First-principles data

[PBE+U] intermetallic Na7GdIn4 [No. 20]: magnetic moment per atom = 0.7 Bohr magnetons per atom
[GGA-PBE] bunsenite (NiO), +0.8% biaxial strain parallel to (110) (remark: not the ground state): magnetic moment per atom = 0.9 Bohr magnetons per atom
[r²SCAN] MnCa8Ge2O14 [No. 44]: magnetic moment per atom = 0.1 Bohr magnetons per atom
[GGA-PBEsol] LuFe6Ge3Si3 [P-6m2], spins alternating (0001) planes: magnetic moment per atom = 0.0 Bohr magnetons per atom
[GGA-PBE] Hf5CoBi3 [P63/mcm]: magnetic moment per atom = 0.0 Bohr magnetons per atom
[optB88-vdW] TaCo [P-6m2]: magnetic moment per atom = 0.4 Bohr magnetons per atom
[revPBE] CrNbSe4, sheet, +2.4% biaxial strain in its plane: magnetic moment per atom = 0.5 Bohr magnetons per atom
[GGA-PBEsol] vanadium tin selenide VSnSe4, 2D slab: magnetic moment per atom = 0.1 Bohr magnetons per atom